DFT results

- ZnMn3N antiperovskite: DFT-r2SCAN bulk modulus B 132 GPa
- lithium metasilicate [Cmc21]: DFT-r2SCAN single-particle level of the hole polaron measured from the VBM 2.44 eV, energy gain upon hole self-trapping 0.85 eV, STH level depth on oxygen 2.44 eV